Simulation summary

Within HSE06+D3(BJ), V_O near the interface of amorphous Al₂O₃ deposited on monolayer MoS₂ (at a depth of 1.5 Å in amorphous Al₂O₃ from interface 1, 3-fold coordinated by Al) (remark: one site in one model; one charge is only metastable; includes a wider rearrangement of the stack; not converged with the cell's size; a charge may be bound only by the small cell; a lower structure may be missing; this method missed its lab check; includes rebonding) is found to have an optical (+1 → +2) transition level above the monolayer MoS₂ VBM of 1.24 eV, an E(q = +2, geometry of q = +1) − E(q = +2, relaxed geometry) of 2.25 eV and a ΔQ = (Σ mi ΔR_i²)^½ between charge states +2 and +1 of 10.4 amu^½ Å.